OH-terminated α-cristobalite SiO₂(101) bearing 4.9 single Si–OH groups per square nanometer, Al atom (bonded to 3 F, and to O of the surface) of intact adsorbed AlF3, adsorption density 0.61 nm⁻² by r2SCAN+rVV10 => shortest Al–F bond 1.64 Å, longest Al–F bond length 1.67 Å, r(Al_ads–O_surf) 1.88 Å, vertical position with respect to the top non-H surface atom prior to adsorption 1.6 Å
amorphous Al2O3 with 7.2 F per nm², surface Al atom (bonded to 2 F and 2 O; 2.4 Å below the surface's top heavy atom) by r2SCAN+rVV10 (remark: one small patch, and a learned potential made the glass; the surface is metastable, as it has a lower form) => shortest Al–F bond 1.63 Å, longest Al–F bond length 1.78 Å, shortest Al–O bond 1.77 Å, longest Al–O bond length 1.79 Å